Calculated properties

Q: What does LDA give for the (11-20) surface of Al3P2As (P3m1) (9.8 Å film)?
A: The conduction band minimum below the vacuum level is 4.8 eV.